* tetragonal gallium aluminum arsenide Ga2AlAs3 (space group #119): hybrid DFT (HSE06) enthalpy of formation -0.50 eV atom⁻¹
* (0 1 2) orthorhombic potassium thallium telluride KTlTe surface (space group #62): r2SCAN+rVV10 specific surface energy 0.30 J/m2
* (10-17) rhombohedral Bi2TeF4 surface (space group #166): DFT (r2SCAN) VBM depth below vacuum 5.40 eV
* scheelite-type YAsO4 (space group I41/a): hybrid DFT (HSE06) calculated energy gap 6.14 eV
* Li3AgTa2Nb2O12 (space group Pn-3): hybrid DFT (HSE06) enthalpy of formation -2.52 eV atom⁻¹
* hexagonal aluminum rhodium oxide AlRhO3 (space group #194): r2SCAN, quasi-harmonic to first order r2SCAN-calculated mean Grüneisen constant at 300 K 1.18, constant-volume thermal pressure coefficient at 300 K from the r2SCAN functional 3.28 MPa/K, coefficient of thermal expansion α_a in the a direction at 300 K calculated with r2SCAN 2.5 ×10⁻⁶ K⁻¹, α_b (300 K, r2SCAN) 2.5 ×10⁻⁶ K⁻¹, thermal expansion coefficient along the c axis at 300 K calculated with r2SCAN 8.9 ×10⁻⁶ K⁻¹
* monoclinic Ge3Te5S (space group #9), temperature: 300: Boltzmann equation in r2SCAN isotropic average of the lattice thermal conductivity tensor at 300 K (Boltzmann transport, r2SCAN meta-GGA) 0.29 W m⁻¹ K⁻¹, 300 K lattice thermal conductivity (LTC) in the lowest-κ direction from r2SCAN Boltzmann transport calculations 0.18 W m⁻¹ K⁻¹, ratio of κ_L in the most conductive direction to that in the least conductive at 300 K (Boltzmann transport, r²SCAN) 2.13, mode-averaged phonon linewidth normalized by frequency at 300 K with the r2SCAN meta-GGA 4.0 %, proportion of the phonon thermal conductivity due to interband tunnelling at 300 K in r2SCAN 32 %
* Ir2B (space group Pnnm): DFT (r2SCAN) net magnetic moment μ 0.00 μB/atom